Computed values

Task: estimate the DFT (r2SCAN) result for a neutral Al vacancy in VAl10 (Fd-3m) (site 16d at 0.5 0.5 0.5, Al-rich).
Answer: defect formation enthalpy ΔH_f 0.84 eV

Task: estimate the DD-RSH-CAM result for hydrogen in an interstitial position in silver ditungstate (Ag₂W₂O₇) (P1̄).
Answer: donor level (+/0) above E_v 3.16 eV, donor level (+/0) below E_c 0.83 eV, acceptor level (0/-) above E_v 3.41 eV and acceptor level (0/-) below E_c 0.58 eV

Task: estimate the DFT (r2SCAN) result for a configurationally random alloy of ZnS₀.₉₂₃O₀.₀₇₇ (F4̄3m).
Answer: cell volume per atom 18.8 Å³ per atom

Q: What does r2SCAN with HSE06 band edges give for a zirconium monovacancy in ordered Hf₀.₅Zr₀.₅O₂ (P2₁)?
A: The number of unpaired electrons in the +2 charge state is 0.00, the number of unpaired electrons in the +1 charge state is 1, the number of unpaired electrons in the 0 charge state is 0.00, the number of unpaired electrons in the -1 charge state is 1, the number of unpaired electrons in the -2 charge state is 0.00 and the number of unpaired electrons in the -4 charge state is 0.00.

Task: estimate the r2SCAN+rVV10 with HSE06 band edges result for a nitrogen-for-selenium substitution in ordered Mg₀.₂₅Hg₀.₂₅Zn₀.₅Se (I4̄2m) (optimal growth conditions for forming the defect) (remark: further charges may be stable).
Answer: formation energy with the Fermi level at midgap 3.08 eV

Task: estimate the r2SCAN with HSE06 band edges result for a beryllium-for-boron substitution in Mg₂(BO₃)F (Pnma).
Answer: number of unpaired electrons in the 0 charge state 1 and number of unpaired electrons in the -1 charge state 0.00

Task: estimate the r2SCAN with HSE06 band edges result for an aluminum-for-silicon substitution in Cu₂HgSiSe₂S₂ (Fmm2) (optimal growth conditions for forming the defect).
Answer: formation energy E_f of the defect with charge 0 for a Fermi level at the top of the valence band 1.22 eV and formation energy E_f of the defect with charge -1 for a Fermi level at the top of the valence band 1.26 eV

Q: What does DFT (r2SCAN) give for a single arsenic impurity atom in L12 Ni₃Ge (remark: it replaces Ge)?
A: The enthalpy of dissolution per solute atom at saturation is 0.16 eV and the change in volume on solute incorporation is 0.4 Å³ per solute atom.

Task: estimate the r2SCAN+rVV10 result for the (311̄) surface plane of Pb₂Ti₃O₈ (C2/m) (O termination above O and Ti).
Answer: surface energy γ 0.62 J m⁻²

Task: estimate the r2SCAN+rVV10 with HSE06 band edges result for an indium-for-cadmium substitution in CdGaSbS (R3m) (optimal growth conditions for forming the defect) (remark: further charges may be stable).
Answer: formation energy E_f of the defect with charge +1 for a Fermi level at the top of the valence band 0.06 eV and formation energy E_f of the defect with charge -1 for a Fermi level at the top of the valence band 1.84 eV

Task: estimate the DFT (r2SCAN) result for the (110) surface plane of HfTi₂Pt₄Sb₄ (I4̄2m) (Pt termination above Ti₂Sb₂, from the bulk band edges).
Answer: E_vac − E_CBM 3.75 eV

Q: What does DFT (r2SCAN) give for the (101) surface of LaAuZn3 (Cmcm) (ending in Zn over LaAuZn)?
A: The E_vac − E_F is 3.71 eV.

Q: What does DFT (r2SCAN) give for T-lanthanum cuprate (I4/mmm)?
A: The E_hull is 29 meV/atom, the atomization energy per atom is 6.15 eV per atom and the mass per unit volume is 7.13 g cm⁻³.
When La2CuO4 (Cmce) is measured, the density is 7.03 g/cm³ (single crystal, annealed in N2).

Task: estimate the hybrid DFT (HSE06) result for chlorine interstitial migration in corundum alumina (q=+1).
Answer: three-dimensional migration energy 1.69 eV

Task: estimate the r2SCAN with HSE06 band edges result for a chlorine-for-oxygen substitution in silver monofluorophosphate (Ag₂PO₃F) (C2/c) (Wyck. 8f, x/a = 0.15, y/b = 0.15, z/c = 0.11).
Answer: transition level (+/-) above E_v 2.02 eV and transition level (+/-) below E_c 0.65 eV

Q: What does r2SCAN+rVV10 give for the (010) surface plane of Ba₂ErCl₇ (P2₁/c) (Cl termination above Ba, from the bulk band edges) (remark: 4f levels left out)?
A: The VBM depth below vacuum is 7.23 eV.